Calculated properties

DFT-PBEsol run on WRh2Cu, (100) film, about 8 Å thick ({110} on the underlying tetragonal axes), with Co for the outermost Cu finished: density of states N(E) averaged over approximately E_F ± 0.2 eV = 1.267 states/eV per atom, degree of spin polarisation around E_F = -14.34 %, max. atomic spin moment m_s = 1.351 μB
DFT-HSE06 run on Chevrel-phase Mo3Te4, substitutional boron impurity at the tellurium site (B_{Te}) (3-fold site), substitution level 1/16 (remark: doubtful: it includes the strain energy of another functional's geometry) finished: ΔE_sub = 3.03 eV
DFT-HSE06 run on strontium rhodium palladium germanide (Sr2Rh3PdGe4) [P-4m2, #115], neutral germanium monovacancy (V_{Ge}) (site 1 of 3), 30-atom host supercell finished: density of states N(E) averaged over approximately E_F ± 0.4 eV = 0.497 states/eV per atom
DFT-PBEsol run on intermetallic LaSc2Rh9 [C2/m, #12], (100)-oriented surface, 12.6 Å thick layer finished: E_vac − E_F = 4.46 eV
DFT-r2SCAN run on Zr2TiMoC4 [R3m], B substituting for C (next to 3 Mo and 3 Zr), 1 in 16 finished: density of states N(E) averaged over approximately E_F ± 0.4 eV = 0.248 states/eV per atom
DFT (LDA) run on beryllium zinc sulfide (BeZn2S3) [Imm2, #44], (010)-oriented surface, 16.5 Å thick layer finished: valence band maximum below the vacuum level = 6.17 eV
DFT-r2SCAN run on NbW3Mo6 [P21/m], (010) surface, 8.9 Å film finished: surface energy = 3.12 J/m2
MACE-MPA-0 (machine-learned potential) run on LaAg4Zn [F-43m], Sr substituting for La, 1 in 4 finished: ΔE_sub = 0.20 eV
DFT-HSE06 run on uranium lanthanum oxide (ULa2O6) [P-3m1, #164], (11-20)-oriented surface, 3.9 Å thick layer finished: CBM depth below vacuum = 2.20 eV
DFT (LDA) run on intermetallic MgGa5 [R32, #155] (remark: doubtful) finished: density of states N(E) averaged over approximately E_F ± 0.4 eV = 0.345 states/eV per atom
PET-MAD-S 1.6 (machine-learned potential) run on barium magnesium gold germanide (Ba2MgAu3Ge4) [P-4m2, #115], substitutional gallium impurity at the germanium site (Ga_{Ge}) (site 1 of 3), substitution level 1/16 finished: ΔE_sub = -0.37 eV
DFT (LDA) run on BrPoRh, neutral rhodium monovacancy (V_{Rh}) in a sheet, 36-atom host supercell finished: total magnetization of the cell = 0.999 μB, max. atomic spin moment m_s = 0.382 μB
DFT (LDA) run on strontium iodide (SrI2) [R-3m, #166], two-dimensional crystal, 1 monolayer finished: valence band maximum below the vacuum level = 6.98 eV
DFT (LDA) run on intermetallic Zr2Ir [I4/mcm, #140], (101)-oriented surface, 4.3 Å thick layer (remark: doubtful: it includes the strain energy of another functional's geometry) finished: surface energy = 1.99 J/m2
DFT-r2SCAN run on intermetallic ZrPd6Ga [P4/mmm, #123], substitutional silver impurity at the palladium site (Ag_{Pd}) (next to 2 Ga, 8 Pd and 2 Zr), substitution level 1/24 (remark: doubtful) finished: density of states N(E) averaged over approximately E_F ± 0.4 eV = 0.305 states/eV per atom
DFT-r2SCAN run on In3Ga5Sb8 [P-4m2] finished: a = 8.898 Å, unit cell dimension c = 6.291 Å
DFT-PBEsol run on y-O7Si2Y2, substitutional selenium impurity at the silicon site (Se_{Si}) (site 2 of 2), substitution level 1/8 finished: ΔE_sub = 6.35 eV
r²SCAN+D3(BJ) run on intermetallic Zr4MoIn3 [P4/mmm, #123], neutral indium monovacancy (V_{In}) (13-fold site), 32-atom host supercell finished: density of states N(E) averaged over approximately E_F ± 0.4 eV = 0.592 states/eV per atom
DFT-r2SCAN run on intermetallic Zr2WCrMo2 [C2/m, #12] finished: mean bond length at the Mo site for 6-fold coordination = 2.655 Å, mean bond length at the Cr site for 6-fold coordination = 2.626 Å
DFT-PBEsol run on intermetallic TiTaCo4Ni2 [Pmm2, #25] finished: cell volume per atom = 11.4 Å^3/atom
r²SCAN+D4+SOC run on intermetallic La3Cu2Zn [P4/mmm, #123], (110)-oriented surface, 5.1 Å thick layer finished: theoretical energy gap = 0.00 eV
DFT-r2SCAN run on calcium silver zinc phosphide (Ca3Ag2Zn2P4) [P-3m1, #164], neutral antisite silver on the phosphorus sublattice (Ag_{P}) (3-fold site), 33-atom host supercell finished: mean radial shift ⟨Δr⟩ of the defect's first neighbours (negative if inward) = 0.110 Å, max. displacement of host atoms = 0.131 Å
optPBE-vdW run on CaTaIr [P4/nmm], (101) surface, 15.0 Å film finished: density of states N(E) averaged over approximately E_F ± 0.2 eV = 0.839 states/eV per atom
evGW0@r²SCAN run on strontium tantalum niobium oxide (Sr3TaNbO8) [R3m, #160] finished: theoretical energy gap = 6.06 eV